Computed values

Formula & System & Functional & Remark & Result \\
\hline
F in place of one Ni atom 1.7 Å below the ferromagnetic Ni(100) surface & - & rev-vdW-DF2 & metastable, as the impurity lies over 1 eV lower away from the site & vertical position of F above the clean surface's outermost atoms -2.22 angstrom; shift of F from its lattice site 0.53 angstrom; r(F–nearest Ni) 2.17 angstrom; Bader charge on F -0.70 e; slab magnetic moment change 0.1 μB; greatest distance moved by a host atom 0.05 angstrom \\
Si-terminated NiSi$_2$(111) with F at the transition state for inward diffusion & 9.8 atoms of F per nm² adsorbed (5 per cell), weakest-bound atom between its most favourable site at most 2.58 Å below the surface and its most favourable site 2.58–5.16 Å below, the others remaining on the surface & rev-vdW-DF2 & a whole plane shifted sideways, so it may depend on the slab's size & vertical position of F above the clean surface's outermost atoms -4.27 angstrom; r(F–nearest Si) 1.75 angstrom; r(F–nearest Ni) 2.16 angstrom; nearest-neighbor F–F distance between this atom and the rest of the layer 6.30 angstrom; Bader charge on F -0.96 e \\
TS geometry for migration of atomic fluorine into the NiSi(010) surface terminated by both Ni and Si & axes b < a < c, the most weakly bound atom of an adsorbed layer of 5.2 F atoms/nm² (3 per cell), with the others left on the surface, between its most stable site up to 2.15 Å deep and that 2.15 to 4.3 Å deep & rev-vdW-DF2 & a whole plane shifted sideways, so it may depend on the slab's size & vertical position of F above the clean surface's outermost atoms -2.20 angstrom; r(F–nearest Si) 1.68 angstrom; r(F–nearest Ni) 2.09 angstrom; nearest-neighbor F–F distance between this atom and the rest of the layer 4.32 angstrom; Bader charge on F -0.92 e \\
subsurface interstitial F under the Al-terminated RuAl(100) surface & the most weakly bound atom of an adsorbed layer of 5.6 F atoms/nm² (4 per cell), with the others left on the surface, most stable site 2.15 to 4.3 Å deep & rev-vdW-DF2 & - & vertical position of F above the clean surface's outermost atoms -2.33 angstrom; r(F–nearest Al) 1.86 angstrom; r(F–nearest Ru) 2.15 angstrom; nearest-neighbor F–F distance between this atom and the rest of the layer 4.68 angstrom; Bader charge on F -0.95 e \\